First-principles data

compound  system  functional  remark  result
gas-phase reaction CH3C(CH2)NC(CH3)NCCH2 → CH3C(CH2)NCCH2 + CH2CNH  -  PBE0-D3(BJ)  -  magnitude of the imaginary frequency at the transition state 291 1/cm; d(C–H) at the transition state for the bond being cleaved 1.176 angstrom; d(C–N) at the transition state for the bond being cleaved 2.765 angstrom; TS N···H distance (bond formation) 1.628 angstrom
p-OSG (SiCOH) with 2 CH3 per 3 Si (cell composition Si27C18O45H54)  reaction Si-CH3 + HF → Si-F + CH4 of one molecule with one Si-CH3 bond, at one 1.84 Å bond picked as typical, with the attacked Si bonded to 3 O and 1 C, and the leaving C to 3 H and 1 Si at angles of 111°, 111° and 111° to the bond  r2SCAN on r2SCAN+rVV10 geometries  the same calculation in r2SCAN+rVV10 missed its lab check on reaction energies; the glass is a bond-switching model  ΔE_rxn (vs. free molecule + empty glass, by-product removed to the gas phase, negative = favourable) -1.59 eV
gas-phase dissociative ionization e⁻ + TiCl3(NMe2) → TiCl3⁺ + NMe2 + 2 e⁻  -  ωB97M-V//ωB97X-D3(BJ)  not checked against measurements  0 K thermochemical limit for the reaction 12.07 eV
AlBr2* ⟶ AlBr* + Br* at the Al-terminated (110) facet of γ-phase TiAl  -  harmonic transition-state theory on rev-vdW-DF2  this method missed its lab check on barriers  200 °C forward rate constant, log10(k/s⁻¹) 9.4; 300 °C forward rate constant, log10(k/s⁻¹) 9.9; 400 °C forward rate constant, log10(k/s⁻¹) 10.3; log10 of the reverse reaction rate per site in s⁻¹ at unit coverages and 300 °C 11.6
AsHBr + H⁺ + 2e⁻ channel in the electron ionization of gas-phase AsH2Br  -  r2SCAN-D4//ωB97X-D3(BJ)  not checked against measurements  0 K thermochemical limit for the reaction 16.45 eV
homogeneous gas-phase silylation step SiCl(CH3)3 + SiH4 → CH3Si(CH3)2SiH3 + HCl  -  PW6B95-D3(BJ)//ωB97X-D3(BJ)  not checked against measurements  enthalpy change from reactants to products at 298 K 117.4 kJ/mol
the (131) twin boundary in C54 TiSi2  with a the shortest axis and c the longest  r2SCAN  not checked against measurements  work of separation 3.09 J m⁻²
amorphous InGaZnO4 surface at a coverage of 6.9 OH per nm²  surface O atom (bonded to H and Zn, and to Si of the adsorbate; donating an H bond to O; 0.1 Å above the adsorbate-free surface's top heavy atom) beside reacted SiH2I2 (split into SiH2 (on O), I (on Zn) and I (on In)), coverage 0.86 per nm²  r2SCAN+rVV10  one small patch, and a learned potential made the glass; the surface is metastable, as it has a lower form; other products may be lower  internuclear distance of the oxygen-hydrogen bond 1.03 angstrom; internuclear distance of the oxygen-zinc bond 2.01 angstrom; distance from surface O to the bonded Si atom of the adsorbate 1.68 angstrom; H-to-acceptor separation in the H bond donated to oxygen 1.54 angstrom